Computed values

[HSE06] C14H2F10N2 in P21/c: calculated band gap = 3.29 eV